DFT results

compound; case; method; remark; initial-state O 1s binding-energy shift (relative to its element's mean in the defect-free film) [eV]; initial-state O 1s binding-energy shift (relative to the same atom without the defect) [eV]
amorphous InGaZnO4 of low density (5.53 g/cm³); "O atom (bonded to 1 In and 2 Zn; 1.56 Å from the defect) at interstitial H (charge -1; as a hydroxyl; nearest metals Ga at 2.4 Å, Ga at 2.5 Å, Zn at 2.5 Å, Zn at 2.7 Å and In at 2.9 Å)"; r2SCAN meta-GGA; "not checked against measurements; a learned potential made the glass; metals trap two of the electrons, and in HSE06 such forms are almost never as stable as charge +1; includes a lasting rearrangement of the glass; without the cell's charged background, about 0.2 eV higher per unit of positive charge; with the core hole its sign may differ"; -0.15; 0.97
amorphous In-Ga-Zn oxide (In:Ga:Zn = 4:2:3); "O atom (bonded to 2 In and 1 Zn; 2.53 Å from the defect) at an O vacancy (charge 0; the missing O was bonded to 1 In and 2 Ga; nearest metals Ga at 1.5 Å, In at 1.7 Å, Ga at 2.9 Å, In at 3.0 Å and Zn at 3.2 Å)"; r2SCAN meta-GGA; "not checked against measurements; a learned potential made the glass; with the core hole its sign may differ"; -0.29; 0.13
amorphous mixed oxide of indium, gallium and zinc in the atomic proportions 2:1:2; "O atom (bonded to 3 In and 1 Zn; 2.83 Å from the defect) at an O vacancy (charge 0; the missing O was bonded to 2 In and 2 Zn; nearest metals Zn at 1.8 Å, In at 1.9 Å, Zn at 2.2 Å, In at 2.5 Å and In at 2.9 Å)"; r2SCAN meta-GGA; "not checked against measurements; a learned potential made the glass; it may ionize in a larger cell; with the core hole its sign may differ"; 0.21; 0.26
amorphous mixed oxide of indium, gallium and zinc in the atomic proportions 4:1:1; "O atom (bonded to 1 In, 2 Ga and 1 Zn; 3.80 Å from the defect) at interstitial H (charge -1; as a hydroxyl; nearest metals Zn at 2.3 Å, Ga at 2.5 Å, In at 2.5 Å, Zn at 2.7 Å and Ga at 2.8 Å)"; r2SCAN meta-GGA; "not checked against measurements; a learned potential made the glass; it may ionize in a larger cell; metals trap two of the electrons, and in HSE06 such forms are almost never as stable as charge +1; without the cell's charged background, about 0.2 eV higher per unit of positive charge; with the core hole its sign may differ"; 0.19; -0.28
amorphous mixed oxide of indium, gallium and zinc in the atomic proportions 1:1:2; "O atom (bonded to 3 In and 1 Zn; 3.08 Å from the defect) at an O vacancy (charge 0; the missing O was bonded to 1 In and 2 Zn; nearest metals In at 1.8 Å, Zn at 1.8 Å, Zn at 2.2 Å, Zn at 2.8 Å and In at 3.4 Å)"; r2SCAN meta-GGA; "not checked against measurements; a learned potential made the glass; with the core hole its sign may differ"; -0.27; -0.12
amorphous In-Ga-Zn oxide (In:Ga:Zn = 5:1:6); "O atom (bonded to 3 In and 1 Zn; 3.32 Å from the defect) at an O vacancy holding one H (charge +1; as H on metal; the missing O was bonded to 2 In and 2 Zn; nearest metals Zn at 2.0 Å, In at 2.3 Å, Zn at 2.4 Å, In at 2.5 Å and Zn at 2.9 Å)"; r2SCAN meta-GGA; "not checked against measurements; a learned potential made the glass; without the cell's charged background, about 0.2 eV higher per unit of positive charge; with the core hole its sign may differ"; -0.12; 0.07